Simulation summary

We ran hybrid DFT (HSE06) on La7TcCl12 (R-3, rhombohedral) and found that its max abs(m) in Tc atomic spheres is 0.24 μ_B and its max abs(m) in La atomic spheres is 0.17 μ_B.